{"compound": "Ni₃La₄Sb₈", "space_group": "P4̄m2, tetragonal", "system": "neutral antimony monovacancy (V_Sb) (site 3 of 4), periodic cell with 30 atoms", "method": "DFT-PBEsol", "N(E) within ~0.4 eV of E_F [states/eV per atom]": 0.689}
{"compound": "Ba₄SbTe₂Br(100)", "space_group": "I4/mmm, tetragonal", "system": "10.3 Å slab", "method": "hybrid DFT (HSE06)", "ionisation energy [eV]": 3.5}
{"compound": "3R-CuLaO₂", "system": "substitutional rhodium on the copper site (Rh_Cu), sublattice concentration 1/8", "method": "DFT-PBEsol", "substitutional energy [eV]": 2.1}
{"compound": "Sr2CaPbSe4", "space_group": "P2/m", "system": "neutral Pb-on-Ca antisite, 32-atom cell, from the pure elements", "method": "hybrid DFT (HSE06)", "remark": "doubtful: it includes the strain energy of another functional's geometry", "E_form [eV]": 3.2}
{"compound": "YGe", "space_group": "I41/amd", "system": "(001) surface, 16.0 Å film", "method": "DFT-PBEsol", "N(E) within ~0.2 eV of E_F [states/eV per atom]": 0.688}
{"compound": "HfTa5C6", "space_group": "P4/mmm", "system": "neutral C vacancy (site 2 of 4), 48-atom cell", "method": "BEEF-vdW", "N(E) within ~0.4 eV of E_F [states/eV per atom]": 0.310}
{"compound": "barium tellurate(001)", "space_group": "P2₁/c, monoclinic", "system": "13.5 Å slab", "method": "DFT-PBEsol", "ionisation energy [eV]": 5.4}
{"compound": "cubic ZrFeF₆", "system": "substitutional oxygen on the fluorine site (O_F), 16.7% O doping", "method": "DFT (LDA)", "N(E) within ~0.4 eV of E_F [states/eV per atom]": 0.152, "spin polarization near the Fermi level [%]": -26.44, "net spin magnetization integrated over the cell [μ_B]": 4.992, "maximum spin magnetic moment on a single atom [μ_B]": 3.627}
{"compound": "InSbS", "space_group": "C2/m, monoclinic", "system": "two-dimensional (2D) nanosheet, 2-layer", "method": "HSEsol", "CBM depth below vacuum [eV]": 3.6}
{"compound": "Al₁₁Sr₃", "space_group": "Immm, orthorhombic", "system": "neutral aluminum monovacancy (V_Al) (5-fold site), periodic cell with 42 atoms", "method": "DFT (r2SCAN)", "N(E) within ~0.4 eV of E_F [states/eV per atom]": 0.377}
{"compound": "TlRbCsSb(100)", "space_group": "Imm2, orthorhombic", "system": "4.6 Å slab", "method": "hybrid DFT (HSE06)", "ionisation energy [eV]": 2.2}
{"compound": "LaNiSiN", "space_group": "P4/nmm", "system": "neutral Si-on-Ni antisite, 32-atom cell, from the pure elements", "method": "vdW-DF2", "remark": "doubtful: it includes the strain energy of another functional's geometry", "E_form [eV]": 1.3}
{"compound": "Tc₂P₃(100)", "space_group": "C2/m, monoclinic", "system": "15.3 Å slab", "method": "vdW-DF2", "remark": "doubtful: it includes the strain energy of another functional's geometry", "γ_surf [J m⁻²]": 0.8}
{"compound": "NiPtRhW(100)", "space_group": "I4̄m2, tetragonal", "system": "3.8 Å slab", "method": "DFT-PBEsol", "work function [eV]": 5.3}
{"compound": "Ca₂Ba₂As₂O", "space_group": "I4/mmm, tetragonal", "system": "substitutional germanium on the arsenic site (Ge_As), sublattice concentration 1/10", "method": "hybrid DFT (HSE06)", "remark": "doubtful", "calculated widest gap in the density of states around E_F [eV]": 0.514}
{"compound": "cubic barium metastannate", "system": "substitutional platinum on the tin site (Pt_Sn), sublattice concentration 1/7", "method": "DFT (r2SCAN)", "a [Å]": 4.119, "average distance from the dopant site to its 6 nearest neighbors [Å]": 2.045, "ΔV_atom/V_atom [%]": -0.909}
{"compound": "ZrHfCTe(112̄0)", "space_group": "P3̄m1, trigonal", "system": "3.5 Å slab", "method": "rev-vdW-DF2", "remark": "doubtful: it includes the strain energy of another functional's geometry", "γ_surf [J m⁻²]": 1.4}
{"compound": "Co₂YLa(010)", "space_group": "Amm2, orthorhombic", "system": "6.0 Å slab", "method": "optB86b-vdW", "work function [eV]": 3.3}
{"compound": "Ta7NbN8", "space_group": "P-6m2", "method": "optB88-vdW", "remark": "doubtful: it includes the strain energy of another functional's geometry", "energy relative to the composition-weighted average of NbN and TaN in their P63/mmc forms [meV/atom]": -2.097}
{"compound": "orthorhombic barium silicide", "system": "substitutional manganese on the silicon site (Mn_Si) (site 2 of 3), sublattice concentration 1/16", "method": "DFT-PBEsol", "remark": "doubtful: the moment doesn't fit the electron count, so bands are partly filled on this k-mesh", "calculated highest occupied to lowest unoccupied eigenvalue gap [eV]": 0.000}
{"compound": "GaNaSe₂", "space_group": "I4̄2d, tetragonal", "method": "SOGGA", "maximum phonon frequency at Γ (simulation cell) [cm⁻¹]": 258.9}
{"compound": "CdTlRbSe₂", "space_group": "C2/m, monoclinic", "system": "substitutional lead on the thallium site (Pb_Tl), 25% Pb doping", "method": "DFT (r2SCAN)", "a [Å]": 17.61, "lattice constant b [Å]": 4.408, "lattice constant c [Å]": 9.868, "average distance from the dopant site to its 3 nearest neighbors [Å]": 2.910, "ΔV_atom/V_atom [%]": -2.806}
{"compound": "SnZrSe₄", "space_group": "Cmc2₁, orthorhombic", "system": "two-dimensional (2D) nanosheet, 1-layer slab", "method": "DFT (LDA)", "CBM depth below vacuum [eV]": 4.3}
{"compound": "ScAlGe", "space_group": "Cmcm", "system": "(010) surface, 19.6 Å film", "method": "PET-MAD-S 1.6 (machine-learned potential)", "γ_surf [J m⁻²]": 1.4}
{"compound": "Al₄PAs₂Sb(100)", "space_group": "I4̄2m, tetragonal", "system": "8.6 Å slab", "method": "SG4", "work function [eV]": 4.8}
{"compound": "Cu₂ScY(110)", "space_group": "P4/mmm, tetragonal", "system": "9.4 Å slab", "method": "HISS", "work function [eV]": 3.4}
{"compound": "chalcopyrite zinc silicon diarsenide", "system": "substitutional manganese on the zinc site (Mn_Zn), sublattice concentration 1/10", "method": "hybrid DFT (HSE06)", "a [Å]": 5.649, "lattice constant c [Å]": 10.93, "average distance from the dopant site to its 4 nearest neighbors [Å]": 2.534, "ΔV_atom/V_atom [%]": 0.584}
{"compound": "Sn2SiGe3", "space_group": "I-4m2", "method": "DFT (r2SCAN)", "a [Å]": 4.184, "lattice constant c [Å]": 17.87}
{"compound": "Y4Ga2O", "space_group": "I4/mmm", "system": "(100) surface, 4.5 Å film", "method": "DFT (r2SCAN)", "CBM depth below vacuum [eV]": 2.6}
{"compound": "TiVO3", "space_group": "R-3", "system": "Sn substituting for Ti, 1 in 8", "method": "r2SCAN+rVV10", "net spin magnetization integrated over the cell [μ_B]": 0.000, "maximum spin magnetic moment on a single atom [μ_B]": 2.060}
{"compound": "SiAsS", "system": "neutral Si vacancy in a sheet, 36-atom cell", "method": "hybrid DFT (HSE06)", "vertical height h between the lowest and highest atoms [Å]": 3.025, "average outward breathing displacement of the defect's nearest neighbours [Å]": -0.190, "displacement d_max of the most displaced host atom [Å]": 0.690}
{"compound": "Ir₂CaBaN₂", "space_group": "P4̄m2, tetragonal", "system": "neutral antisite calcium on the iridium sublattice (Ca_Ir), periodic cell with 24 atoms", "method": "r2SCAN+D3(BJ)-ATM+SOC", "N(E) within ~0.4 eV of E_F [states/eV per atom]": 0.341}